Within r2SCAN, CrPd5Se (P4/mmm) is found to have a heat of formation of -0.19 eV atom⁻¹.

tetragonal WInBa2O6 (I4/mmm) was studied in r²SCAN+U, where its energy separation to the next valence band of the same spin equals 2.09 eV.

monoclinic Sc2Y2C3 (C2/m) was studied in r2SCAN, where its average Bader volume of Y equals 16.1 Å3, its average Bader volume of Sc equals 11.7 Å3 and its average Bader volume of C equals 22.7 Å3.

Within r2SCAN, Zr5Sn3B (P63/mcm) is found to have a real dielectric function ε_1(633 nm) of 11 and an ε_2 at 633 nm of 20.

Within r²SCAN+rVV10 shifted to the HSE06 gap, Na2PdBr6 (P21/c) is found to have a theoretical E_onset − E_g of 0.09 eV, a photon energy at which the direct absorption coefficient reaches 10 μm⁻¹ of 2.05 eV, a linear absorption coefficient (direct transitions, 589 nm) of 18 per μm and a limiting efficiency of a 0.5-micrometre-thick solar cell based on the direct absorption spectrum of 23.0 %.

Within r2SCAN, orthorhombic Fe4WGe (Imma) is found to have an average Bader volume of W of 15.5 Å3, an average Bader volume of Fe of 11.4 Å3 and an average Bader volume of Ge of 15.0 Å3.

monoclinic Mg3K2Cl8 (C2/m) was studied in r²SCAN+rVV10, where its shortest Mg–Cl distance equals 2.46 Å and its shortest K–Cl distance equals 3.03 Å.

Within r²SCAN+rVV10, monoclinic Cu2TlBrCl2 (P21/m) is found to have a 6s-projected electron count per Tl site in the occupied bands of 2.0, a centre of gravity of the occupied Tl 6s states with respect to the top of the valence band of -4.35 eV, a 6p-projected electron count per Tl site in the occupied bands of 0.8, a 3d-projected electron count per Cu site in the occupied bands of 9.8, a centre of gravity of the occupied Cu 3d states with respect to the top of the valence band of -1.10 eV and a 4p-projected electron count per Br site in the occupied bands of 5.4.

tetragonal WZn2SrN4 (I-42m) was studied in r2SCAN, where its electron effective mass equals 0.72 m0.

Within HSE06, BaPbMnSe3 (Cmcm) is found to have a theoretical VBM–CBM gap of 2.10 eV.

Within r2SCAN, Mg (P63/mmc) is found to have an interband ε_2 at 3 eV of 1.9 and an interband ε_2 at 5 eV of 0.33.

BaVS3 (Cc) was studied in r²SCAN+SOC, where its local orbital moment on V with [0.01 0 1] as the spin quantisation axis equals -0.015 μ_B and its V orbital moment for magnetization along the b axis equals -0.011 μ_B.

Within r2SCAN, tetragonal Pt5ZrAs (P4/mmm) is found to have a Fermi-level DOS including spin-orbit effects of 0.41 per eV per atom.

Within r2SCAN, tetragonal Zn2Rh4TiZr (P4/mmm) is found to have a shear modulus G of 82.7 GPa, a Young's modulus (Y) of 218 GPa, a Poisson's ratio of 0.32, a volumetric mass density of 9.71 g/cm3, a bulk modulus of 201 GPa and a universal elastic anisotropy index of 0.22.

Ho2Ti3Si4 (P41212) was studied in r2SCAN, where its elastic constant C11 equals 217 GPa, its elastic constant C12 equals 80.2 GPa, its elastic constant C13 equals 60.0 GPa, its elastic constant C33 equals 252 GPa, its elastic constant C44 equals 82.5 GPa and its elastic constant C66 equals 108 GPa.

monoclinic Pd3YP2 (C2/m) was studied in r2SCAN, where its 4d-projected electron count per Y site in the occupied bands equals 2.1, its E_F-referenced center of mass of the occupied Y 4d partial DOS equals -3.17 eV, its 4d-projected electron count per Pd site in the occupied bands equals 9.2, its E_F-referenced center of mass of the occupied Pd 4d partial DOS equals -3.82 eV, its 3p-projected electron count per P site in the occupied bands equals 3.7 and its E_F-referenced center of mass of the occupied P 3p partial DOS equals -4.52 eV.

trigonal Mg2RbCs3Cl8 (P-3m1) was studied in r²SCAN+rVV10 shifted to the HSE06 gap, where its refractive index for 589 nm light polarised normal to the c axis equals 1.58 and its n (E ∥ c, λ = 589 nm) equals 1.60.

La2Pd3Ga5 (Ibam) was studied in r2SCAN, where its interband ε_2 at 3 eV equals 11 and its interband ε_2 at 5 eV equals 7.5.

triclinic C7H12ClNO3S (P-1) was studied in r²SCAN+rVV10, where its electron effective mass equals 23.00 m0.

monoclinic CaGeP2 (C2/c) was studied in r2SCAN, where its theoretical direct band gap equals 1.14 eV.

rhombohedral PuAgCl6 (R-3) was studied in HSE06, where its theoretical direct band gap equals 1.12 eV.

monoclinic Ag2NiBa8 (C2/m) was studied in r²SCAN+rVV10, where its heat of formation equals -0.04 eV atom⁻¹.

Cu6AlSn (P-6m2) was studied in r2SCAN, where its real dielectric function ε_1(633 nm) equals -5.5 and its ε_2 at 633 nm equals 4.3.

monoclinic CoSc2P (P21/m) was studied in r2SCAN, where its optical reflectivity R at 450 nm equals 51 %, its optical reflectivity R at 550 nm equals 56 %, its optical reflectivity R at 633 nm equals 57 % and its optical reflectivity R at 650 nm equals 57 %.

Within r2SCAN, tetragonal PdMg8 (I4/mmm) is found to have an interband ε_2 at 3 eV of 4.2 and an interband ε_2 at 5 eV of 1.3.

RhInGa3 (P1) was studied in r2SCAN, where its hyperbolic bandwidth equals 0.00 eV and its average interband ε₂ between 800 and 2500 nm equals 44.

Within r2SCAN, tetragonal VTiCu6Se8 (P-4m2) (remark: metallic, and in good metals electrons carry most of the heat) is found to have a B/G ratio of 1.75, a speed of sound (longitudinal) of 3.48 km/s, a transverse sound velocity of 1.98 km/s, an average speed of sound of 2.20 km/s, a Debye temperature T_D of 233 K and a minimum phonon thermal conductivity of 0.52 W/(m·K).

rhombohedral Sr6ScAlB6O18 (R-3) was studied in HSE06, where its theoretical VBM–CBM gap equals 6.90 eV.

monoclinic Pd3LaAs2 (C2/m) was studied in r2SCAN, where its mean Bader charge on lanthanum atoms equals 1.65 e, its mean Bader charge on palladium atoms equals -0.28 e and its mean Bader charge on arsenic atoms equals -0.40 e.

Si(NH2)2F2 (C2/m) was studied in r²SCAN+rVV10, where its electric field gradient V_zz at Si equals 2.03 ×10²¹ V/m², its quadrupole asymmetry parameter for silicon equals 0.08, its electric field gradient V_zz at N equals -4.07 ×10²¹ V/m², its quadrupole asymmetry parameter for nitrogen equals 0.68, its N NQCC (absolute value) equals 2.01 MHz and its highest N NQR frequency equals 1.85 MHz.

tetragonal Sr8Sb5S (I-4) was studied in r²SCAN+rVV10, where its average volume per atom equals 33.9 A^3/atom.

tetragonal Al4RhLaGe2 (P4/mmm) was studied in r2SCAN, where its average interband ε₂ between 800 and 2500 nm equals 28.